Si substituting for Ti at the Σ5 (310)[001] symmetric tilt grain boundary in rock-salt TiN, substituting for Ti 1.1 Å from the boundary plane, one solute atom per 0.57 nm² by r2SCAN (remark: not checked against measurements) → segregation energy relative to a substitutional site in bulk TiN (negative = favorable segregation) -0.22 eV